[B3LYP] Ba₁₆AcSn₁₅O₄₇F (P1, #1): density ρ = 6.92 g/cm³, ΔE vs. competing phases = 30 meV atom⁻¹